crystal & symmetry & method & calculated band-gap energy [eV] \\
\hline
PdCuAs & I4mm & HSE06 & 0.00 \\
Y2MnNpO8 & C2/m & HSE06 & 2.41 \\
Cu2Ti3Sb(PO4)6 & R3 & HSE06 & 1.34 \\
C7H8AuBrN2 & P-1 & r2SCAN+rVV10 & 3.47 \\
Na2CrZr2S6 & C2/m & HSE06 & 0.00 \\
Rb2AlTe3O12 & R-3m & HSE06 & 0.33 \\
Sc3As2P & P-3m1 & HSE06 & 0.00 \\
Ti5S8 & Pm & HSE06 & 0.00 \\
AcTaS4 & I41/amd & r2SCAN+rVV10 & 2.11 \\
LiCu5Br6 & P3m1 & HSE06 & 2.75 \\
Ac3Ni2AlO9 & P-3m1 & HSE06 & 0.00 \\
VSb4O12 & P1 & HSE06 & 2.83 \\
Nb2RuAu & P4/mmm & r2SCAN & 0.00 \\
In4GeSb2Po & I-42m & HSE06 & 0.00 \\
C20H13N3OS & P-1 & HSE06 & 2.28 \\
Mg2RhAu6 & C2/m & r2SCAN & 0.00 \\
Sr2EuAsCl3 & P4/mmm & HSE06 & 1.86 \\
RhPoCl & C2/m & HSE06 & 1.49 \\
La4As3P & Cmmm & r2SCAN+rVV10 & 0.00 \\
TiMnAs2 & P-3m1 & r2SCAN & 0.00 \\
Mg2In6Ga & C2/m & r2SCAN & 0.00 \\
C8H16CuIN2 & C2221 & HSE06 & 4.29 \\
USnS4 & C2/m & HSE06 & 0.83 \\
YZnNpO6 & P-31c & HSE06 & 2.85 \\
C10H24Br2GeP2 & C2/c & HSE06 & 4.57 \\
Li2(SH)(SeH) & Pmc21 & HSE06 & 4.14 \\
La2SiO4I2 & P-1 & HSE06 & 4.56 \\
YAtCl2 & C2/m & HSE06 & 3.85 \\
NaLi2PbF8 & P2/m & HSE06 & 3.62 \\
CsCaTiF6 & C2/m & r2SCAN+U & 2.03 \\
Na2Y2NpSe6 & C2/m & HSE06 & 2.46 \\
Fr2RuO2F4 & C2/m & r2SCAN & 1.40 \\